## bare RuAl(110) surface, Cl atom (bonded to W, and to Al and Ru of the surface) of intact adsorbed WOCl4, at a coverage of 1.00/nm²
PBEsol ΔSCF on r²SCAN+rVV10 geometries results
remark: not checked against measurements; at best metastable, as a reacted form is lower
core-level Cl 2p3/2 binding-energy shift (relative to Cl bonded to W in gaseous WOCl4, after adding the adsorbate-free surface's work function): -2.58 eV

## adsorbate-free W(110), Cl atom (in Cl4Mo; bonded to Mo, and to 3 W of the surface; one of 2 alike) of the adsorbed product of the step MoCl5 → MoCl4* + Cl*, at a coverage of 0.88/nm²
RPBE ΔSCF on r²SCAN+rVV10 geometries results
remark: not checked against measurements; the product may have lower forms
core-level Cl 2p3/2 binding-energy shift (relative to Cl bonded to H in gaseous HCl, after adding the adsorbate-free surface's work function): -3.07 eV